Calculated properties

InP (F-43m) with Ti on 3.12% of the In sites (6.1×10²⁰ cm⁻³), periodic array of neutral dopants, at the undoped r2SCAN+rVV10 lattice, site symmetry -42m, no spin-orbit coupling by TASK on r2SCAN geometries (remark: not checked against measurements; another form is close in energy, and other methods may prefer it) → mean energy of the lowest Ti d resonance in the minority spin channel of the conduction band relative to the VBM 2.22 eV, bottom of the lowest-lying minority-spin titanium d band in the conduction band above the valence-band edge 2.17 eV, E_top(lowest minority-spin Ti d, CB) − E_VBM 2.28 eV, filling of the lowest minority-spin Ti d level in the conduction band 0.0 %, Ti-projected weight of the lowest spin-minority Ti d state in the conduction band 70 %